Computed values

Ga8As7S (P-4m2, no. 115), distant dopant pair / GGA-PBEsol / minimum S–S separation: 5.685 Å